First-principles data

gaseous YCl3, name: yttrium trichloride
functional: binary-encounter-Bethe (BEB) theory on G0W0 levels//ωB97X-D3(BJ)
remark: not checked against measurements
peak electron-impact TICS: 14.6 Å²
peak position of the electron-impact ionization cross section: 68 eV

borophosphosilicate glass with three B and two P to 14 Si (modelled as Si28B6P4O75), reaction P-O + H2S → P-SH + H-O of one molecule with one P-O bond, at one 1.57 Å bond picked for a low transition state and for a low product, with the attacked P bonded to 4 O, and the leaving O to 1 P and 1 Si at an angle of 151° to the bond
functional: PBE0-D3(BJ) on r²SCAN+rVV10 geometries
remark: the glass is a bond-switching model; the highest of 2 saddles; a higher saddle may lie on the way
theoretical transition-state band gap at Γ: 6.86 eV

(10$\bar{1}$0) surface of β-Si$_{3}$N$_{4}$ terminated by NH$_{2}$ (4.5 nm⁻²) and NH (4.5 nm⁻²), etch step (*N)3Si(NH2) + HF(g) + H2O(g) → (*N)3SiF + H2O(g) + NH3(g) (HF replacing NH2, with H2O as the proton's relay), lateral cell size: 1.32 nm²
functional: HSE06-D3(BJ)//r²SCAN+rVV10
remark: r2SCAN+rVV10 missed its lab check on barriers
barrier height relative to the separated reactants: -0.75 eV
reverse activation barrier with respect to the adsorbed final state: 1.15 eV

a-InGaO (In:Ga = 1:5), Ga atom (bonded to 4 O; 3.47 Å from the defect) at an O vacancy holding one H (charge -1; as H on metal; the missing O was bonded to 3 Ga; nearest metals Ga at 1.4 Å, Ga at 1.9 Å, Ga at 2.0 Å, Ga at 3.2 Å and Ga at 3.5 Å)
functional: HSE06 on r²SCAN geometries
remark: such values missed their lab check; a learned potential made the glass; metals trap two of the electrons, and in HSE06 such forms are almost never as stable as charge +1
quadrupole interaction constant C_Q of the ⁷¹Ga nucleus: -19.8 MHz

Ge, chromium on a lattice site
functional: DD-RSH-CAM
remark: an unsure finite-size correction; unreliable, as a larger cell changes the relaxation energy greatly; this method missed its lab check on levels
Franck–Condon relaxation energy on electron trapping by the 0 charge state: 0.12 eV

amorphous In-Ga-Zn oxide (In:Ga:Zn = 1:3:6), O atom (bonded to 2 In and 2 Zn; 3.72 Å from the defect) at interstitial H (charge -1; as a hydroxyl; nearest metals Zn at 2.2 Å, Zn at 2.4 Å, Ga at 2.4 Å, Zn at 2.7 Å and Zn at 2.8 Å)
functional: HSE06 on r²SCAN geometries
remark: such values missed their lab check; a learned potential made the glass; metals trap two of the electrons, and in HSE06 such forms are almost never as stable as charge +1; includes a lasting rearrangement of the glass
¹⁷O C_Q: 1.36 MHz

bare TiO$_{2}$ anatase (101) surface, surface O atom (bonded to 2 Ti, and to Al of the adsorbate; level with the adsorbate-free surface's top heavy atom) beside intact adsorbed AlMe2Cl, surface coverage 0.86 nm⁻²
functional: r²SCAN on r²SCAN+rVV10 geometries
Bader charge on O in the ground state: -1.32 e
Bader charge on core-ionised O, counting the hole's positive charge: -0.83 e

hydroxylated m-HfO$_{2}$(001) slab with 7.6 bridge-bonded OH per nm² of surface, O atom (in C5HF6O2; bonded to C; accepting 2 H bonds from O) of reacted hexafluoroacetylacetone (enol) (split into C5HF6O2 (on Hf) and H (on O)), surface coverage 0.95 nm⁻²
functional: PBEsol ΔSCF on r²SCAN+rVV10 geometries
remark: not checked against measurements; other products may be lower
O 1s binding energy shift with respect to O bonded to C in Hhfac vapor: -2.02 eV

gallium-doped cubic ZnS (space group F-43m), 6.25% Zn-site substitution, 1.6×10²¹ cm⁻³, periodic neutral impurities, r2SCAN lattice of the undoped host, spin-orbit coupling neglected
functional: DFT (r2SCAN)
remark: not checked against measurements; its carriers are neither clearly free nor bound
theoretical mean energy of the in-gap dopant band (majority spin, VBM = 0): 2.58 eV
theoretical lower edge of the majority-spin in-gap impurity band relative to the VBM: 2.18 eV
theoretical top of the majority-spin in-gap impurity band relative to the VBM: 2.64 eV
electron occupancy of the in-gap impurity band in the majority-spin channel: 98 %
Ga contribution to the majority-spin impurity band in the band gap: 39 %
in-gap IB weight on the NN atoms of Ga (majority spin, ↑): 45 %

cyclo[CH$_{2}$CH$_{2}$CH$_{2}$CH$_{2}$CH$_{2}$CH$_{2}$CH$_{2}$CH]_ads → cyclo[CH$_{2}$CH$_{2}$CH$_{2}$CH$_{2}$CH$_{2}$CH$_{2}$CHCH]_ads + H_ads at the platinum (111) surface
functional: rev-vdW-DF2
remark: this method missed its lab check
reaction barrier measured from the adsorbed reactant: 0.55 eV

SiH$_{4}$* → SiH$_{3}$* + H* on acac-precovered Ir(211) (1.6 acac/nm²), 1.82 nm² cell, acac: acetylacetonate
functional: RPBE//rev-vdW-DF2
remark: not checked against measurements; the layer rearranges into a lower form than its reference; it may split as it lands; a bond is so stretched that an adsorbate may be little more than its pieces; the layer rearranges into a higher form than its reference, and a lower one may exist; an adsorbed state may be short-lived; the layer has a lower arrangement that the search missed; the search may have missed a lower arrangement of the layer
reaction energy relative to isolated adsorbed species, without coadsorbate interactions: -2.53 eV

bare Co(0001), surface Co atom (bonded to 9 Co, and to C of the adsorbate; 0.1 Å above the adsorbate-free surface's top heavy atom; one of 3 alike) beside the adsorbed product of the step NMe2* → NMe* + CH3* (earlier: NMe2 is adsorbed alone), coverage 1.19 per nm²
functional: RPBE ΔSCF on r²SCAN+rVV10 geometries
remark: its lab check passed, but had no case like this; the product may have lower forms; about the mean of a spin-split line
ΔE$_{B}$(Co 2p3/2) relative to the substrate line: -0.13 eV